Computed values

Calculations on an O atom (bonded to 2 In and 2 Zn; 2.72 Å from the defect) at an O vacancy holding one H (charge +1; as H on metal; the missing O was bonded to 3 In and 1 Zn; nearest metals Zn at 1.9 Å, In at 2.0 Å, In at 2.4 Å, In at 2.4 Å and Ga at 3.5 Å) in InGaZnO<sub>4</sub> in the amorphous state with HSE06 on r²SCAN geometries (remark: such values missed their lab check; a learned potential made the glass) yield a nuclear quadrupole coupling constant C_Q of ¹⁷O of 2.35 MHz.